rutile SnO2(110), initially clean, with 6.2 adsorbed H per nm², removal of one surface atom as H2O(g), surface unit cell of 1.29 nm² by HSE06//r2SCAN+rVV10 (remark: not checked against measurements; a rebuilt layer, which a real surface needn't reach; an upper bound; electrons probably enter the slab's conduction band, so it's sensitive to the cell and method; sensitive to the slab's thickness) → removal energy (at the easiest site found, with any ligands taken from the surface) 0.52 eV
initially bare Ag(100), after adsorbing 24.1 O per nm², removal of one surface atom as AgO(g), 1.33 nm² cell by RPBE//r2SCAN+rVV10 (remark: not checked against measurements; a rebuilt layer, which a real surface needn't reach; an upper bound; the slab may be too thin) → removal energy (at the easiest site found, with any ligands taken from the surface) 3.57 eV
initially bare InP(110), after adsorbing 12.2 Br per nm², removal of one surface atom as InBr2(g), 1.47 nm² cell by r2SCAN+rVV10 (remark: not checked against measurements; a rebuilt layer, which a real surface needn't reach; an upper bound) → removal energy (at the easiest site found, with any ligands taken from the surface) 3.09 eV
initially clean Ge(100)-p(2×2) with buckled dimers after adsorption of 6.3 I atoms per nm², removal of one surface atom as GeI4(g), surface unit cell of 1.28 nm² by HSE06//r2SCAN+rVV10 (remark: not checked against measurements; an upper bound) → removal energy (at the easiest site found, with any ligands taken from the surface) 3.66 eV
O-adsorbed Ir(111) (θ = 3.9 O/nm², initially adsorbate-free surface), removal of one surface atom as IrO3(g), surface unit cell of 0.76 nm² by RPBE//r2SCAN+rVV10 (remark: not checked against measurements; an upper bound) → removal energy (at the easiest site found, with any ligands taken from the surface) 4.62 eV
initially bare GaAs(110), after adsorbing 17.7 H per nm², removal of one surface atom as GaH2(g), 1.35 nm² cell by RPBE//r2SCAN+rVV10 (remark: not checked against measurements; a rebuilt layer, which a real surface needn't reach; an upper bound) → removal energy (at the easiest site found, with any ligands taken from the surface) 2.85 eV
restructured clean m-ZrO2(001) after adsorption of 8.4 HBr molecules per nm², removal of one surface atom as ZrBr4(g), surface unit cell of 1.07 nm² by r2SCAN+rVV10 (remark: not checked against measurements; a rebuilt layer, which a real surface needn't reach; an upper bound) → removal energy (at the easiest site found, with any ligands taken from the surface) 3.06 eV
hydroxylated α-Al2O3(1-102), with 4.1 terminal OH and 4.1 bridging OH per nm², after adsorbing 4.9 HF per nm², removal of one surface atom as H2O(g), surface unit cell of 1.22 nm² by r2SCAN+rVV10 (remark: not checked against measurements; an upper bound; the starting surface has a lower form) → removal energy (at the easiest site found, with any ligands taken from the surface) 0.81 eV
Br-adsorbed Al(100) (θ = 9.4 Br/nm², initially adsorbate-free surface), removal of one surface atom as AlBr2(g), surface unit cell of 1.27 nm² by r2SCAN+rVV10 (remark: not checked against measurements; a rebuilt layer, which a real surface needn't reach; an upper bound) → removal energy (at the easiest site found, with any ligands taken from the surface) 2.12 eV
HF-loaded (4.1 per nm²) GaN(10-10) with one OH bound to each top Ga and one H bound to each top N, removal of one surface atom as NH3(g), surface unit cell of 0.99 nm² by r2SCAN+rVV10 (remark: not checked against measurements; a rebuilt layer, which a real surface needn't reach; an upper bound) → removal energy (at the easiest site found, with any ligands taken from the surface) 0.65 eV
initially clean SrO-ended tetragonal SrTiO3(001) slab in which 7.4 O nm⁻² have each been replaced by 2 Cl, removal of one surface atom as SrCl2(g), surface unit cell of 1.21 nm² by RPBE//r2SCAN+rVV10 (remark: not checked against measurements; a rebuilt layer, which a real surface needn't reach; an upper bound) → removal energy (at the easiest site found, with any ligands taken from the surface) 2.89 eV
H-adsorbed Au(100) (θ = 3.0 H/nm², initially adsorbate-free surface), removal of one surface atom as Au(g), surface unit cell of 1.34 nm² by RPBE//r2SCAN+rVV10 (remark: not checked against measurements; an upper bound) → removal energy (at the easiest site found, with any ligands taken from the surface) 2.93 eV